* AgAu$_{2}$Al (Cm, monoclinic): DFT (r2SCAN) mean distance from the Ag site to its 13 nearest neighbours 2.951 Å